DFT results

We ran rev-vdW-DF2 on the reaction Mo((CH3)3CN)2(N(CH3)2)2(g) + 4 O2(g) → Mo(s) + 2 CH3C(CH2)CH3(g) + 4 CO2(g) + 7 H2(g) + 2 N2(g) (remark: this method missed its lab check, putting depositions too far uphill) and found that its ΔE_elec of reaction is -12.03 eV, its ΔG at 200 °C with each gas at 1 bar is -19.77 eV, its ΔG at 300 °C with each gas at 1 bar is -21.06 eV and its ΔG at 400 °C with each gas at 1 bar is -22.37 eV.
When the reaction 13/2 CoSi(s) + Co(CO)3(NO)(g) → 15/4 Co2Si(s) + 1/4 Si3N4(s) + 2 SiO2(s) + 3 C(s) is calculated with rev-vdW-DF2 (remark: this method missed its lab check, putting depositions too far uphill), the ΔE_elec of reaction is -11.88 eV, the ΔG at 200 °C with each gas at 1 bar is -10.16 eV, the ΔG at 300 °C with each gas at 1 bar is -9.83 eV and the ΔG at 400 °C with each gas at 1 bar is -9.49 eV.
When the reaction 3 Al(N(CH3)2)3(g) + Ni(CH2CHCH2)Cp(g) → NiAl3(s) + 17/5 CpH(g) + 9 HCN(g) + 173/10 H2(g) is calculated with optB88-vdW//rev-vdW-DF2 (remark: this method missed its lab check, putting depositions too far uphill), the ΔE_elec of reaction is 22.77 eV, the ΔG at 200 °C with each gas at 1 bar is 1.65 eV, the ΔG at 300 °C with each gas at 1 bar is -1.84 eV and the ΔG at 400 °C with each gas at 1 bar is -5.36 eV.
When the reaction IrH(PF3)4(g) + 9/2 N2O(g) → Ir(s) + 4 POF3(g) + 9/2 N2(g) + 1/2 H2O(g) is calculated with optB88-vdW//rev-vdW-DF2 (remark: this method missed its lab check, putting depositions too far uphill), the ΔE_elec of reaction is -11.89 eV, the ΔG at 200 °C with each gas at 1 bar is -14.43 eV, the ΔG at 300 °C with each gas at 1 bar is -14.92 eV and the ΔG at 400 °C with each gas at 1 bar is -15.40 eV.
When the reaction Ni(Me-amd)2(g) + SiH2I2(g) → NiSi(s) + 2 HMe-amd(g) + I2(g) (HMe-amd: N,N'-dimethylacetamidine, Me-amd: N,N'-dimethylacetamidinate) is calculated with optB88-vdW//rev-vdW-DF2 (remark: this method missed its lab check, putting depositions too far uphill), the ΔE_elec of reaction is -0.94 eV, the ΔG at 200 °C with each gas at 1 bar is -1.36 eV, the ΔG at 300 °C with each gas at 1 bar is -1.47 eV and the ΔG at 400 °C with each gas at 1 bar is -1.59 eV.
When the reaction Co(tmeda)Cl2(g) + 1/2 SiH2I2(g) → Co(s) + tmeda(g) + 1/2 SiCl2(g) + 1/2 I2(g) + HCl(g) (tmeda: tetramethylethylenediamine) is calculated with r2SCAN+rVV10//rev-vdW-DF2 (remark: this method missed its lab check, putting depositions too far uphill), the ΔE_elec of reaction is 2.27 eV, the ΔG at 200 °C with each gas at 1 bar is 1.16 eV, the ΔG at 300 °C with each gas at 1 bar is 0.96 eV and the ΔG at 400 °C with each gas at 1 bar is 0.76 eV.
We ran r2SCAN+rVV10//rev-vdW-DF2 on the reaction Ir(CH2CHCH2)3(g) + AlH3(N(CH3)3)(g) → IrAl(s) + 11/2 C2H4(g) + HCN(g) + 2 H2(g) (remark: this method missed its lab check, putting depositions too far uphill) and found that its ΔE_elec of reaction is 1.18 eV, its ΔG at 200 °C with each gas at 1 bar is -4.06 eV, its ΔG at 300 °C with each gas at 1 bar is -5.03 eV and its ΔG at 400 °C with each gas at 1 bar is -6.01 eV.
When the reaction TiI4(gas) + 4/3 Si3H8(gas) ⟶ TiSi2(solid) + 2 SiI2(gas) + 16/3 H2(gas) is calculated with optB88-vdW//rev-vdW-DF2 (remark: this method missed its lab check, putting depositions too far uphill), the ΔE_elec of reaction is 2.54 eV, the ΔG at 200 °C with each gas at 1 bar is -0.40 eV, the ΔG at 300 °C with each gas at 1 bar is -0.95 eV and the ΔG at 400 °C with each gas at 1 bar is -1.51 eV.
When the reaction 3 Mo(N(CH3)2)4(g) + SiCl4(g) → Mo3Si(s) + 12 CH3NCH2(g) + 4 H2(g) + 4 HCl(g) is calculated with optB88-vdW//rev-vdW-DF2 (remark: this method missed its lab check, putting depositions too far uphill), the ΔE_elec of reaction is 12.16 eV, the ΔG at 200 °C with each gas at 1 bar is -1.16 eV, the ΔG at 300 °C with each gas at 1 bar is -3.52 eV and the ΔG at 400 °C with each gas at 1 bar is -5.89 eV.
When the reaction Ru(CH2CHCHCH2)(PhEt)(g) + 4 CH3OH(g) → Ru(s) + 3 CH3CH2CHCH2(g) + 4 HCHO(g) (PhEt: ethylbenzene) is calculated with optB88-vdW//rev-vdW-DF2 (remark: this method missed its lab check, putting depositions too far uphill), the ΔE_elec of reaction is 1.73 eV, the ΔG at 200 °C with each gas at 1 bar is -0.46 eV, the ΔG at 300 °C with each gas at 1 bar is -0.83 eV and the ΔG at 400 °C with each gas at 1 bar is -1.21 eV.
We ran optB88-vdW//rev-vdW-DF2 on the reaction 2 RuCp2(g) + 9 SiH2Cl2(g) → Ru2Si3(s) + 4 CpH(g) + 6 SiHCl3(g) + 4 H2(g) (remark: this method missed its lab check, putting depositions too far uphill) and found that its ΔE_elec of reaction is -3.34 eV, its ΔG at 200 °C with each gas at 1 bar is -4.92 eV, its ΔG at 300 °C with each gas at 1 bar is -5.25 eV and its ΔG at 400 °C with each gas at 1 bar is -5.58 eV.
We ran RPBE//rev-vdW-DF2 on the reaction Rh(CH2CHCH2)3(g) + 5/2 SiH2Cl2(g) → RhSi(s) + 3 CH3CHCH2(g) + 3/2 SiCl2(g) + 2 HCl(g) (remark: this method missed its lab check, putting depositions too far uphill) and found that its ΔE_elec of reaction is -0.54 eV, its ΔG at 200 °C with each gas at 1 bar is -2.87 eV, its ΔG at 300 °C with each gas at 1 bar is -3.36 eV and its ΔG at 400 °C with each gas at 1 bar is -3.85 eV.